Computed values

According to PBEsol+DMFT, RhPdMg4 (Cmmm, no. 65) has a largest local d moment surviving at long times in the paramagnet of 0.047 Bohr magnetons, a maximum instantaneous local moment of a d shell of 0.887 Bohr magnetons and a m*/m_band of 1.027.

At the PBEsol+DMFT level, NiVSrAs2 (I-4m2, no. 119) shows a largest local d moment surviving at long times in the paramagnet of 0.951 Bohr magnetons, a maximum instantaneous local moment of a d shell of 2.108 Bohr magnetons and a m*/m_band of 1.887.

According to PBEsol+DMFT, B20 CoGe (P2_13, no. 198) (-0.75% biaxial strain in the (111) plane) has a largest local d moment surviving at long times in the paramagnet of 0.124 Bohr magnetons, a maximum instantaneous local moment of a d shell of 1.358 Bohr magnetons and a m*/m_band of 1.369.

According to PBEsol+DMFT, Pb2MnO3 (P-3m1) has a largest local d moment surviving at long times in the paramagnet of 4.220 Bohr magnetons and a maximum instantaneous local moment of a d shell of 4.312 Bohr magnetons.

At the PBEsol+DMFT level, cubic TiLaO3 (Pm-3m, no. 221) shows a largest local d moment surviving at long times in the paramagnet of 0.207 Bohr magnetons, a maximum instantaneous local moment of a d shell of 1.318 Bohr magnetons and a m*/m_band of 1.344.

At the PBEsol+DMFT level, Sn6Ni3CoY (Cm, no. 8) (-1% biaxial strain in the (001) plane) shows a largest local d moment surviving at long times in the paramagnet of 0.134 Bohr magnetons, a maximum instantaneous local moment of a d shell of 1.338 Bohr magnetons and a m*/m_band of 1.171.

According to PBEsol+DMFT, MnFe2 (C2/m, no. 12) (-1.5% uniaxial strain along [010]) has a largest local d moment surviving at long times in the paramagnet of 0.768 Bohr magnetons, a maximum instantaneous local moment of a d shell of 2.198 Bohr magnetons and a m*/m_band of 1.972.

According to PBEsol+DMFT, FeBiO3 (P4mm, no. 99) (+1.2% uniaxial strain along [110]) has a largest local d moment surviving at long times in the paramagnet of 4.665 Bohr magnetons and a maximum instantaneous local moment of a d shell of 4.696 Bohr magnetons.